DFT results

[rev-vdW-DF2] low-cristobalite SiO2(101) (single-silanol coverage: 4.9 nm⁻²), band of the Si-O stretch of OH bonded to Hf and Si (mixed with the motion of the slab's own bonds; one mode per cell) at the reacting site after the step O-H* + Hf(OMe)4 → O-Hf(OMe)3* + MeOH, cell area 1.6 nm² (remark: the product may have lower forms): mean bond distance of the stretching bonds = 1.678 Å
[DFT-PBEsol] clean (2 × 1) Si(001) surface, band of the symmetric Si-H stretch of SiH2 bonded to two Ge (one mode per cell) at the reacting site after the step SiH2(g) → SiH2* (at neighbouring atoms of two dimers in one row (bare Ge and bare Ge)), cell area 2.4 nm² (remark: the product may have lower forms): mean bond distance of the stretching bonds = 1.507 Å